Computed values

Within HSE06, wurtzite-type GaN with scandium substituted on 4.17% of the cation sites (stress-free, one quasi-random Ga46Sc2N48 cell) (remark: not checked against measurements) is found to have a longitudinal wave velocity along the c axis at constant electric displacement of 8.03 km/s. magnesium- and hafnium-codoped wurtzite Al₀.₇₅Sc₀.₂₅N, with 2.08% and 2.08% of cation sites occupied, respectively (stress-free, one quasi-random Al34Sc12HfMgN48 cell) was studied in r2SCAN+rVV10, where its longitudinal wave velocity along the c axis at constant electric displacement equals 9.02 km/s. magnesium- and germanium-codoped wurtzite AlN, with 25% and 25% of cation sites occupied, respectively (stress-free, one quasi-random Al24Mg12Ge12N48 cell) was studied in PBEsol, where its longitudinal wave velocity along the c axis at constant electric displacement equals 9.13 km/s. wurtzite AlN with Ca on 8.33% of the cation sites and Ti on 8.33% of the cation sites (stress-free, one quasi-random Al40Ca4Ti4N48 cell) was studied in r2SCAN, where its longitudinal wave velocity along the c axis at constant electric displacement equals 9.91 km/s. Within r2SCAN, zinc- and hafnium-codoped wurtzite Al₀.₇₅Sc₀.₂₅N, with 8.33% and 8.33% of cation sites occupied, respectively (stress-free, one quasi-random Al28Sc12Hf4Zn4N48 cell) is found to have a longitudinal wave velocity along the c axis at constant electric displacement of 7.75 km/s. Within r2SCAN, wurtzite Al0.75Sc0.25N with B on 8.33% of the cation sites ((0001) film at -2% biaxial strain, one quasi-random Al32Sc12B4N48 cell) (remark: not checked against measurements) is found to have a longitudinal wave velocity along the c axis at constant electric displacement of 9.76 km/s. Within LDA, wurtzite-type GaN with dysprosium substituted on 16.7% of the cation sites (stress-free, one quasi-random Ga40Dy8N48 cell) (remark: not checked against measurements) is found to have a longitudinal wave velocity along the c axis at constant electric displacement of 6.65 km/s. Within r2SCAN, wurtzite AlN with Sc on 16.7% of the cation sites ((0001) film at +1% biaxial strain, one quasi-random Al40Sc8N48 cell) (remark: not checked against measurements) is found to have a longitudinal wave velocity along the c axis at constant electric displacement of 9.68 km/s.